Calculated properties

Compound, Symmetry, Functional, Result
orthorhombic Ga5ScN6, Pmm2, PET-OMat-S (machine-learned potential), VRH shear modulus G 82.05 GPa; E_VRH 209.7 GPa; ν_VRH 0.278; polycrystalline longitudinal sound velocity 7.027 km/s; polycrystalline transverse sound velocity 3.898 km/s; Debye temperature from elastic constants 560.9 K
tetragonal NbIrCoAl, P42/mmc, PET-OMat-S (machine-learned potential), VRH shear modulus G 63.42 GPa; E_VRH 171.3 GPa; elastic tensor component C11 313.1 GPa; elastic tensor component C12 126.0 GPa; elastic tensor component C13 156.1 GPa; elastic tensor component C33 228.2 GPa